| Formula | Case | Functional | Remark | Clamped static relative permittivity perpendicular to the c axis | ε_zz (static, z ∥ c) at constant strain |
|---|---|---|---|---|---|
| wurtzite AlN with Be on 8.33% of the cation sites and Ti on 8.33% of the cation sites | stress-free, one quasi-random Al40Be4Ti4N48 cell | DFT-LDA | - | 9.18 | 12.00 |
| wurtzite GaN doped with 16.7% B on the cation sites | (0001) epitaxial film, -3% biaxial strain, alloy modeled by one Ga40B8N48 SQS | r2SCAN+rVV10 | not checked against measurements | 9.03 | 11.32 |
| wurtzite AlN doped with 4.17% B on the cation sites | (0001) epitaxial film, +1% biaxial strain, alloy modeled by one Al46B2N48 SQS | r2SCAN+rVV10 | not checked against measurements | 8.21 | 9.49 |
| wurtzite AlN doped with 20.8% B on the cation sites | 0 GPa, Al38B10N48 quasirandom supercell, single configuration | GGA-PBEsol | - | 9.10 | 10.82 |
| wurtzite GaN with Sr on 8.33% of the cation sites and Ge on 8.33% of the cation sites | stress-free, one quasi-random Ga40Sr4Ge4N48 cell | DFT-LDA | not checked against measurements; the atoms moved further after the cell was relaxed, which leaves some stress | 10.72 | 13.49 |
| P-doped wurtzite AlN (4.17% anion substitution) | Al48P2N46 supercell, cell shape and volume relaxed to zero stress | r²SCAN | - | 8.11 | 9.90 |
| wurtzite AlN with In on 12.5% of the cation sites and Gd on 12.5% of the cation sites | stress-free, one quasi-random Al36In6Gd6N48 cell | r²SCAN | - | 9.49 | 11.51 |
| wurtzite-phase AlN in which 25% of the cations are replaced by magnesium and 25% by zirconium, with the substituents filling neighboring basal cation layers one by one | Al24Mg12Zr12N48 supercell, cell shape and volume relaxed to zero stress | r²SCAN | - | 10.23 | 11.23 |
| wurtzite Al0.67Sc0.33N with Y on 16.7% of the cation sites | (0001) film at 0% biaxial strain, one quasi-random Al24Sc16Y8N48 cell | DFT-LDA | not checked against measurements | 11.05 | 17.16 |
| wurtzite GaN with 12.5% Be and 12.5% Ti on the cation sublattice | 0 GPa, Ga36Be6Ti6N48 quasirandom supercell, single configuration | DFT-LDA | not checked against measurements | 11.19 | 13.60 |
| layer-ordered wurtzite GaN with Sc on 33.3% of cation sites, all in every second (0001) cation layer | Ga32Sc16N48 supercell, cell shape and volume relaxed to zero stress | GGA-PBEsol | not checked against measurements | 11.57 | 13.03 |
| wurtzite AlN with 25% Ca and 25% Si on the cation sublattice | 0 GPa, Al24Ca12Si12N48 quasirandom supercell, single configuration | DFT-LDA | - | 11.39 | 12.27 |
| wurtzite AlN with 8.33% Mg and 8.33% Ti on the cation sublattice | (0001) epitaxial film, +2% biaxial strain, alloy modeled by one Al40Mg4Ti4N48 SQS | r2SCAN+rVV10 | not checked against measurements | 8.92 | 11.71 |
| wurtzite GaN doped with 16.7% Y on the cation sites | (0001) epitaxial film, -3% biaxial strain, alloy modeled by one Ga40Y8N48 SQS | r2SCAN+rVV10 | not checked against measurements | 10.22 | 11.72 |
| wurtzite AlN with In on 8.33% of the cation sites and Lu on 8.33% of the cation sites | stress-free, one quasi-random Al40In4Lu4N48 cell | GGA-PBEsol | - | 9.04 | 10.85 |
| wurtzite AlN with 16.7% Zn and 16.7% Ti on the cation sublattice | (0001) epitaxial film, +3% biaxial strain, alloy modeled by one Al32Zn8Ti8N48 SQS | GGA-PBEsol | not checked against measurements | 11.28 | 15.49 |
| wurtzite Al0.67Sc0.33N doped with 8.33% Y on the cation sites | (0001) epitaxial film, -3% biaxial strain, alloy modeled by one Al28Sc16Y4N48 SQS | DFT-LDA | not checked against measurements | 10.42 | 13.05 |
| wurtzite AlN with Zn on 16.7% of the cation sites and Si on 16.7% of the cation sites | (0001) film at +2% biaxial strain, one quasi-random Al32Zn8Si8N48 cell | GGA-PBEsol | not checked against measurements | 9.61 | 10.77 |
| wurtzite AlN with 4.17% Mg and 4.17% Zr on the cation sublattice | 0 GPa, Al44Mg2Zr2N48 quasirandom supercell, single configuration | GGA-PBEsol | - | 8.65 | 10.67 |
| wurtzite Al0.67Sc0.33N with B on 8.33% of the cation sites | (0001) film at -2% biaxial strain, one quasi-random Al28Sc16B4N48 cell | r2SCAN+rVV10 | not checked against measurements | 10.02 | 14.63 |
| wurtzite GaN doped with 4.17% B on the cation sites | (0001) epitaxial film, -3% biaxial strain, alloy modeled by one Ga46B2N48 SQS | r2SCAN+rVV10 | not checked against measurements | 8.92 | 10.36 |
| wurtzite Al0.67Sc0.33N with Ge on 12.5% of the cation sites and compensating vacancies on 4.17% of the cation sites | stress-free, one quasi-random Al24Sc16Ge6N48 cell | HSE | - | 9.63 | 12.81 |
| wurtzite AlN doped with 27.1% Sc on the cation sites | 0 GPa, Al35Sc13N48 quasirandom supercell, single configuration | r²SCAN | - | 9.17 | 12.07 |
| wurtzite Al0.75Sc0.25N with Be on 18.8% of the cation sites and compensating vacancies on 6.25% of the N sites | stress-free, one quasi-random Al27Sc12Be9N45 cell | r2SCAN+rVV10 | - | 9.35 | 14.22 |
| wurtzite GaN doped with 16.7% Lu on the cation sites | (0001) epitaxial film, +1% biaxial strain, alloy modeled by one Ga40Lu8N48 SQS | r²SCAN | not checked against measurements | 10.40 | 12.12 |
| wurtzite GaN with Nd on 4.17% of the cation sites | stress-free, one quasi-random Ga46Nd2N48 cell | r2SCAN+rVV10 | not checked against measurements | 10.07 | 11.16 |
| wurtzite-type ZnO with magnesium on 25% of the cation sites, filling adjoining basal planes sequentially | Zn36Mg12O48 supercell, cell shape and volume relaxed to zero stress | r²SCAN | not checked against measurements | 7.85 | 8.42 |
| wurtzite Al0.75Sc0.25N doped with 12.5% Lu on the cation sites | 0 GPa, Al30Sc12Lu6N48 quasirandom supercell, single configuration | GGA-PBEsol | - | 10.14 | 14.81 |
| wurtzite polymorph of ZnO | (0001) film, 0% epitaxial strain | r²SCAN | not checked against measurements | 8.81 | 9.65 |
| wurtzite Al0.83Sc0.17N doped with 12.5% La on the cation sites | 0 GPa, Al34Sc8La6N48 quasirandom supercell, single configuration | DFT-LDA | - | 11.84 | 15.40 |
| wurtzite-type AlN with scandium on 16.7% of the cation sites, filling adjoining basal planes sequentially | Al40Sc8N48 supercell, cell shape and volume relaxed to zero stress | r²SCAN | - | 8.81 | 10.07 |
| wurtzite AlN with 12.5% Ca and 12.5% Si on the cation sublattice | 0 GPa, Al36Ca6Si6N48 quasirandom supercell, single configuration | DFT-LDA | - | 9.17 | 10.34 |